First-principles data

compound; symmetry; system; functional; V/N [Å³/atom]
InAl5As3P3; P3m1; -3% biaxial strain in the (0001) plane; HSE06; 21.5